crystal; space group; system; method; result
rhombohedral NiAl6TiO12; R-3; -; r2SCAN; net spin moment 0.00 μ_B/atom
orthorhombic Zr2TiNi2; Pnnm; -; r2SCAN; incompressibility 133 GPa
trigonal Mg2BeAsCl3; P-3m1; -; G0W0 with spin-orbit coupling; computed bandgap energy 2.50 eV
orthorhombic Cu2CdO4; Fddd; -; r2SCAN; "crystal density 6.06 g/cm3; decomposition energy (negative if stable) 69 meV/atom; cohesive energy per atom 3.69 eV atom⁻¹"
tetragonal Cs2PdSi5S12; I4/mcm; P atom occupying a S lattice site (PS); r2SCAN; "room-temperature linewidth of the acceptor emission band 0.43 eV; Huang-Rhys factor of the defect 7.6"
tetragonal Cr31Rh5Al4; P4/mmm; -; r2SCAN; computed bandgap energy 0.00 eV
Li4GaAl3O8; R-3m; -; r2SCAN; "G 107 GPa; E 259 GPa"
triclinic Sm4Cd2PdPtO12; P-1; -; r2SCAN; formation enthalpy -2.34 eV atom⁻¹
orthorhombic Cd14GeTe16(010) surface; Pmm2; -; r2SCAN+rVV10; surface formation energy 0.38 J m⁻²
Ag3OsO6; R-3; -; r2SCAN; "crystal density 7.76 g/cm3; decomposition energy (negative if stable) 98 meV/atom; cohesive energy per atom 3.87 eV atom⁻¹; D(EF) 0.41 per eV per atom"
CaAl2ThO6; Pmma; -; G0W0@r2SCAN; computed minimum direct gap minus fundamental gap from G0W0, excluding exciton binding 0.02 eV
monoclinic Li3As4O12(001) surface; C2/m; -; HSE06, as a correction to r2SCAN+rVV10; "ionisation potential at the HSE06 level 10.45 eV; electron affinity χ of the lowest-energy surface calculated with HSE06 8.80 eV"